Computed values

Calculations on a freestanding anatase (I41/amd) TiO$_2$ (101) slab with 4 cation layers ((2×1) surface cell of 39 Å², 5 H$_2$O adsorbed per side) with one-shot HSE06 on r2SCAN+rVV10 orbitals and geometries (remark: not checked against measurements; these methods wrongly put other TiO2 phases below rutile) yield an energy relative to the bulk rutile (P42/mnm) phase and free H2O at 0 K of -306.8 meV per cation and an energy of the crystal that it was cut from relative to the bulk rutile (P42/mnm) phase of -90.5 meV per cation.